Simulation summary

the gas-phase reaction BMe2(NCO) → BMe2 + NCO by ωB97M(2)//PBE0-D3(BJ) (remark: not checked against measurements) => BDE_298 574.4 kJ mol⁻¹
gas-phase reaction Te(NCO)2 → Te(NCO) + NCO by PBE0-D3(BJ) (remark: not checked against measurements) => BDE_298 244.4 kJ mol⁻¹, entropy of reaction, ΔS_rxn (T = 298 K, P = 1 bar) 152 J/(mol K)
gas-phase reaction LaCp2(NH2) → LaCp2 + NH2 by r2SCAN-D4//PBE0-D3(BJ) (remark: not checked against measurements) => BDE_298 373.3 kJ mol⁻¹
gas-phase reaction ZnMe(NSi2H6) → ZnMe + NSi2H6, NSi2H6: disilylamido by ωB97M(2)//PBE0-D3(BJ) (remark: not checked against measurements) => BDE_298 409.4 kJ mol⁻¹
gas-phase reaction HfCl2(NMe2)2 → HfCl2(NMe2) + NMe2 by PBE0-D3(BJ) (remark: not checked against measurements) => BDE_298 382.5 kJ mol⁻¹, entropy of reaction, ΔS_rxn (T = 298 K, P = 1 bar) 182 J/(mol K)
gas-phase reaction Hf(NMe2)4(PH3) → Hf(NMe2)4 + PH3 by CCSD(T)//PBE0-D3(BJ) (remark: not checked against measurements) => BDE_298 15.9 kJ mol⁻¹
gas-phase reaction HfMeCl3 → HfMeCl2 + Cl by ωB97M(2)//PBE0-D3(BJ) (remark: not checked against measurements) => BDE_298 522.5 kJ mol⁻¹
gas-phase reaction Ru(C6H6)(C4H6) → Ru(C4H6) + C6H6, C4H6: butadiene by ωB97M-V//PBE0-D3(BJ) (remark: not checked against measurements; unsure, as CCSD(T) disagrees) => BDE_298 293.9 kJ mol⁻¹, reaction Gibbs free energy at 298 K and 1 bar 242 kJ mol⁻¹, reaction Gibbs free energy at 500 K and 1 bar 206 kJ mol⁻¹, reaction Gibbs free energy at 700 K and 1 bar 171 kJ mol⁻¹